Computed values

compound  case  functional  remark  formation energy of the 0 charge state from the as-built neutral site [eV]
a regular Hf atom (as a self-trapping site) near the interface of HfO2/SiO2 on Si(001) (model 2)  0.5 Å into the amorphous SiO2 from interface 2, the first interface of SiO2 with HfO2, at a site bonded to 5 O, Fermi level at the VBM of Si  HISS  one site in one model; not checked against measurements  0.00
normal Ge-Ge bond close to the Ge(001)/GeO₂ interface in model 2  0.0 Å into the Ge from interface 1, at a site bonded to 3 Ge + 1 O, Fermi level at the VBM of Ge  HISS  one site in one model; not checked against measurements  0.00